Compound; Symmetry; Functional; Permittivity at 633 nm (ε1); Permittivity at 633 nm (ε2)
BaPtP; P2_13; r²SCAN; 9.7; 9.9
SrCo2Si; P6_3/mmc; r²SCAN; 0.51; 12
Hf5Ru4Ag; P4/mmm; r²SCAN; 4.4; 20
NbPd6Ag5; Cmmm; r²SCAN; -4.6; 36
Hf3IrGa3; Cmcm; r²SCAN; -2.2; 19
TiFe4Pd; F-43m; r²SCAN; -6.0; 26
antiperovskite Ti3InC; Pm-3m; r²SCAN; 13; 18
Ti2TaNb2B6; Cmmm; r²SCAN; 3.2; 19